crystal & space group & case & method & remark & result \\
\hline
β-Si3N4 & P63/m & S on N's site, on the N site with 3 Si neighbours at a mean 1.74 Å, net spin 0 μB at charge -1 and 1 μB at charge -2, in a metastable form at charge -1 & HSE & it has rearranged away from the named sites; one charge is never the lowest (negative U); such values missed their lab check & emission FWHM at 0 K for hole capture in charge state -2 0.48 eV \\
bare Ru(0001) & - & reaction Ru(acac)2(CO)2 → Ru(acac)2(CO)* + CO* (Ru(acac)2(CO)2 = bis(acetylacetonato)dicarbonylruthenium) at a full inhibitor layer of (dimethylamino)trimethylsilane (bound by SiMe3(NMe2) → SiC5H14N* + ½ H2; 1.9 per nm²), less one molecule per cell,, 1.57 nm² cell & r2SCAN+rVV10 & not checked against measurements; from a constrained structure, not a true saddle; the inhibitors move aside, over an unknown barrier & transition-state energy relative to the separated reactants -3.07 eV; TS energy on the inhibited surface relative to that on the uninhibited surface, each at its best site 0.75 eV \\
silicon-doped tetragonal HfO$_2$ (P42/nmc) with 6.25% of cation sites taken by Si and 3.12% of O sites empty without charge compensation & - & stress-free, Hf$_{30}$Si$_2$O$_{62}$ SQS supercell, one configuration & r2SCAN+rVV10 & not checked against measurements & computed VBM–CBM gap (counting any defect levels) 1.4 eV \\
gas-phase dissociation AlH(AsH3)⁻ (rearranged) → Al(AsH3)⁻ + H & - & - & ωB97M-V//ωB97X-D3(BJ) & not checked against measurements & ΔE of dissociation at 0 K 4.73 eV \\
H2O impurity (one molecule, intact or as two OH) in amorphous 2:1:3 In-Ga-Zn oxide & - & Fermi level at the conduction band minimum, against water vapour & HISS & a learned potential made the glass; not checked against measurements, and a related check on crystals missed; without dispersion & standard deviation over sites beside voids of the formation energy (charge 0, as two hydroxyls) 0.36 eV; standard deviation over sites beside voids of the formation energy (charge 0, as a whole molecule) 0.39 eV \\
3C-silicon carbide & F$\bar{4}$3m, cubic & Y at the C position & HSE & a charge may not be stable; not checked against measurements & charge-state transition level (4+/3+) referenced to the VBM 0.26 eV; charge-state transition level (4+/3+) under the CBM 1.96 eV; charge-state transition level (2+/1+) referenced to the VBM 1.64 eV; charge-state transition level (2+/1+) under the CBM 0.59 eV; charge-state transition level (1+/0) referenced to the VBM 1.77 eV; charge-state transition level (1+/0) under the CBM 0.45 eV \\
an O vacancy near the interface of amorphous HfO2 on amorphous SiO2 & - & 5.4 Å into the amorphous SiO2 from interface 1, total charge 0, reaction: Si-Si + H2 → Si-H + H-Si & r2SCAN+rVV10 + transition-state theory with a kT/h prefactor & one path at one site in one model; the products have a lower arrangement; not checked against measurements & log10 of the ZPE-corrected reverse rate constant in s⁻¹ at 125 °C -7.3; log10 of the ZPE-corrected reverse rate constant in s⁻¹ at 400 °C 1.2 \\
polar o-HfO$_2$ with 6.25% of the cations replaced by Ce & - & (001) film, +3% biaxial strain, one Hf$_{30}$Ce$_2$O$_{64}$ SQS & r2SCAN+rVV10 & - & V per cation 35.08 Å^3; average polar anion displacement relative to the fluorite structure 0.240 Å; mean biaxial stress (tension positive) 11.5 GPa \\
second transition state in the aqueous cleavage of the Sn-N bond of Sn(OH)3-NHSn(OH)3 (a cluster model of the oxidised surface of a nitride of Sn) by F⁻ & - & 3 further explicit waters, etchant at 1 mol/L, a path on which the metal first binds the new group; at this point: Sn-N breaks & B3LYP-D4/C-PCM & - & interatomic distance r(Sn-N) for the bond to the departing group 3.536 Å; absolute value of the imaginary frequency 58 cm^-1 \\
amorphous InGaZnO4 with 6.9 OH per nm² & - & surface O atom (bonded to Zn and Ga, and to Ga of the adsorbate; 0.6 Å below the adsorbate-free surface's top heavy atom) beside the adsorbed product of the step O-GaMe2* + H2O → O-GaMe(OH)* + CH4 (earlier: GaMe3 binds at O-H and loses Me as CH4), coverage 0.86 per nm² & PBEsol ΔSCF on r2SCAN+rVV10 geometries & its lab check passed, but had no case like this; one small patch, and a learned potential made the glass; the surface is metastable, as it has a lower form; the product may have lower forms & E$_B$(O 1s) (adsorbate-free surface E$_{vac}$ = 0, calibrated to one experimental line) 535.23 eV; O 1s binding energy shift relative to the substrate peak 0.58 eV \\
an antiparallel bilayer of GaS on H-MoTe2 in AbA CbbC stacking & - & sites lettered from the bottom, anions in capitals, strained to a common lattice & HSE06-D3(BJ) on r2SCAN+rVV10 geometries & not checked against measurements & electrostatic potential of the top vacuum region relative to the bottom one 42.9 mV \\
SiO$_2$ on Si$_{0.5}$Ge$_{0.5}$(001) pseudomorphic to Si & - & O atom (bonded to 2 Si at 1.60 Å with an angle of 164°; 5.5 Å from the defect's centre; 3.6 Å into the amorphous SiO2 from the interface) at interstitial H (charge +1; 4.8 Å into the amorphous SiO2 from the interface) in a stack & HSE06 ΔSCF & atoms' shifts narrowly missed their lab check; one small model of the interface; the alloy is an ordered stand-in & ΔBE(O 1s) vs. the interior mean of defect-free amorphous SiO$_2$ 0.52 eV \\
IrAl & Pm-3m & antisite disorder, long-range order parameter 0.91, where 1 is ordered and 0 random & r2SCAN on PBEsol geometries & a cell changed shape, which a film might not allow & g(E$_F$), electronic density of states per atom at the Fermi level 0.24 states/(eV atom); ΔE per atom with respect to the ideal crystal 0.123 eV/atom \\
S replacing Rh at the coincidence interface of RhAl(110) with O-terminated α-quartz SiO$_2$(0001) & - & one solute per 1.25 nm² of interface, lattice-matched at 10:6 surface cells with a 0° twist, mismatch strain of 0.9% and -1.1% taken up by SiO$_2$ & r²SCAN & not checked against measurements; an idealized interface, with no sites tried inside the SiO2; the partner has distorted; the fracture surfaces are metastable; the conductor would break within itself first; the bare oxygen-rich face may have a lower form & free surface segregation energy, bulk RhAl substitutional site → RhAl fracture surface (negative when surface-bound) -6.72 eV \\
amorphous In-Ga-Zn oxide (In:Ga:Zn = 5:1:3) & - & In atom (bonded to 6 O; 3.21 Å from the defect) at interstitial H (charge +1; as a hydroxyl; nearest metals Zn at 2.3 Å, In at 2.6 Å, In at 2.7 Å, In at 2.8 Å and In at 2.9 Å) & HSE06 on r2SCAN geometries & such values missed their lab check, which had only other elements; a learned potential made the glass & indium-115 quadrupolar coupling C_Q 237 MHz \\
clean (110) facet of Mo & - & reaction MoO2(acac)2 → MoO(acac)2* + O* (MoO2(acac)2 = bis(acetylacetonato)dioxomolybdenum) at a full inhibitor layer of butanethiol (bound by BuSH → C4H9S* + ½ H2; 5.9 per nm²), less one molecule per cell,, in-plane cell area 1.54 nm² & rev-vdW-DF2//r2SCAN+rVV10 & not checked against measurements; the inhibitors move aside, over an unknown barrier; the top may be a constrained point on the way into the layer & transition-state energy relative to the separated reactants 1.97 eV; TS energy on the inhibited surface relative to that on the uninhibited surface, each at its best site 7.68 eV \\
otherwise H-covered Si(001)-2×1 & - & reaction SiHCl* → Si* + HCl(g) (elimination from an adsorbed fragment; the group's Cl leaves with one of its own H atoms) bridging neighbouring atoms of two dimers in one row (Si and Si), 2.36 nm² cell & transition-state theory on HSE06-D3(BJ)//r2SCAN+rVV10 & not checked against measurements; the reference surface relaxed to a lower form & log10 of k in 1/s for the activated step at a temperature of 400 °C -5.0; log10 of k in 1/s for the activated step at a temperature of 600 °C -0.7; log10 of k in 1/s for the activated step at a temperature of 800 °C 2.1; log10 of k in 1/s for the activated step at a temperature of 1000 °C 3.9 \\
uncovered (110) face of tungsten & - & Cl atom (bonded to 3 W of the surface) of reacted TaCl5 (split into Cl4Ta (on W) and Cl (on W)), adsorbed at a surface density of 0.88 × 10¹⁴ per cm² & r2SCAN on r2SCAN+rVV10 geometries & other products may be lower & ground-state Bader charge of Cl -0.62 e; q$_{Bader}$(Cl) with the core hole (hole charge included) -0.11 e; Bader electrons gained by the adsorbate upon core-hole creation (overestimates the charge transfer) 0.56 \\
tungsten disilicide & I4/mmm, tetragonal & substrate-free layer, 2.97 nm thick, parallel to the (101) plane, slab of 30 atomic layers cleaved to leave Si 0.99 Å above the underlying W plane on each face & RPBE on rescaled r2SCAN geometries & - & g(E$_F$), electronic density of states per atom at the Fermi level 0.273 states/(eV atom) \\
B_Al–Sc_Al complex at a (10$\bar{1}$0)-oriented 180° domain wall in wurtzite-phase AlN & - & zigzag IDB* wall, defect with q = 0 at (0.333, 0.667, 0) + (-0.333, 0.333, -0.5) (non-polar parent cell, fractional), A$_{wall}$ = 93 Å² per defect, flat-wall switching path & r2SCAN+rVV10 & not checked against measurements & overall energy barrier for the domain wall to pass the defect, easier direction 3.241 eV; ΔE$_{barrier}$ for the DW to pass the defect, overall, harder direction 3.387 eV; energy barrier for moving the defect-free domain wall over the same wall area 3.109 eV \\
an isolated pair of neutral B and S atoms & - & lowest electronic state found, head-on collision, by centre-of-mass energy & scalar-relativistic r2SCAN & not checked against measurements & distance of closest approach r$_0$ at E = 1000 eV 0.283 Å; distance of closest approach r$_0$ at E = 3000 eV 0.1562 Å \\
gas-phase dissociative electron attachment e⁻ + Al(O)Me → AlO + CH3⁻ & - & - & B2GP-PLYP-D3(BJ)//ωB97X-D3(BJ) & not checked against measurements & 0 K thermochemical limit for the reaction 3.27 eV \\
oxidative attack of CH3C(O)OOH on the Si–H bond of the SiGe model cluster Si(GeH$_3$)$_2$(SiH$_3$)-H in aqueous solution & - & single-step oxidation in 1 M etchant, 3 extra water molecules treated explicitly & ωB97M-V/SMD//B3LYP-D4 & this method missed its lab check; probably too high, as this functional overestimates saddles with a long O-O bond & Gibbs energy of the transition state relative to the separated reactants (Si-O forms, H-O forms, Si-H breaks, O-O breaks and H transfer, 25 °C) 140.0 kJ/mol \\
Si nitride Si-N bond cleavage by F⁻ (Si(NH$_2$)$_2$(OH)-NHSiH$_3$ cluster, water as solvent) & - & 3 additional explicit water molecules, 1 M etchant, associative mechanism & ωB97M-V/C-PCM//B3LYP-D4 & this method missed its lab check; the change with temperature is unreliable; ωB97M-V's Si-N barriers are far below those from measured etch rates & log10 of the Eyring rate constant per bond (s⁻¹) at 80 °C and 1 M etchant -0.1 \\
isolated neutral Mn–Rh diatomic system & - & lowest electronic state located, positive if the negative end points away from Rh & scalar-relativistic r2SCAN & - & permanent dipole moment (PDM) at R = 0.6 Å -1.35 D; permanent dipole moment (PDM) at R = 0.7 Å -1.03 D; permanent dipole moment (PDM) at R = 0.8 Å -1.01 D; permanent dipole moment (PDM) at R = 0.9 Å -0.99 D; permanent dipole moment (PDM) at R = 1 Å -1.08 D; permanent dipole moment (PDM) at R = 1.1 Å -0.32 D \\
gas-phase dissociative ionization e⁻ + GeMe3(dmae) → GeMe3⁺ + dmae + 2 e⁻ & - & dmae: 2-dimethylaminoethoxo & r2SCAN-D4//ωB97X-D3(BJ) & not checked against measurements & 0 K thermochemical limit for the reaction 9.92 eV \\
bare α-Al2O3(0001) & - & surface O atom (bonded to H and 3 Al; donating an H bond to O; 0.1 Å below the adsorbate-free surface's top heavy atom) beside reacted CF3COOH (split into C2F3O2 (on Al) and H (on O)), coverage 0.73 per nm² & r2SCAN+rVV10 & other products may be lower & O-H bond distance 0.99 Å; min. O-Al bond distance 1.81 Å; max. O-Al bond distance 2.03 Å; H-to-acceptor separation in the H bond donated to oxygen 1.66 Å \\
first intermediate in the aqueous cleavage of the Si-O bond of Si(OSiH3)2F-OSiH3 (a cluster model of SiO2) by H3PO4 with H3O⁺ & - & 3 further explicit waters, etchant at 1 mol/L, its parts already together, associative path; at this point: adduct & ωB97M-V/SMD//B3LYP-D4 & - & Si(central)–O(leaving) Wiberg index 0.72; IAO charge on the central Si atom 1.91 e; IAO charge on the leaving O -1.01 e \\
Si0.5Ge0.5(100)-(2×1), with one H on each dimer atom & - & reaction Ge-H* + Ge2H6 → Ge-GeH2(GeH3)* + H2, 1.22 nm² cell, gas at 10 Pa & transition-state theory on rev-vdW-DF2//r2SCAN+rVV10 & this method missed its lab check on sticking probabilities; a lower path may exist; one random arrangement of the alloy & log10 of the net rate per site in s⁻¹ at 150 °C, ignoring competing reactions -16.4; log10 of the net rate per site in s⁻¹ at 250 °C, ignoring competing reactions -13.2; log10 of the net rate per site in s⁻¹ at 350 °C, ignoring competing reactions -11.0; log10 of the net rate per site in s⁻¹ at 450 °C, ignoring competing reactions -9.3 \\
the gas-phase dissociation TaCl4(SMe)⁻ → TaCl3(SMe) + Cl⁻ & - & - & ωB97M-V//ωB97X-D3(BJ) & not checked against measurements & ΔE of dissociation at 0 K 2.58 eV \\
rock-salt TiC & Fm-3m & - & PBEsol + Boltzmann transport & the same calculation in r2SCAN missed its lab check & resistivity due to electron-phonon scattering at 295 K 12.1 μΩ cm; resistivity due to electron-phonon scattering at 373 K 18.1 μΩ cm; resistivity due to electron-phonon scattering at 673 K 39.2 μΩ cm \\
Si_Al substitutional defect at the 180° DW on (10$\bar{1}$0) in wz-AlN & - & IDB* boundary (zigzag), defect carrying charge +1, sheet density of one defect per 93 Å² & LDA on r2SCAN+rVV10 geometries & not checked against measurements; uncorrected for its images' field, which can attract the wall & defect–domain-wall binding energy (positive = attractive) 0.092 eV; abs(ΔE) between the two domains 0.000 eV \\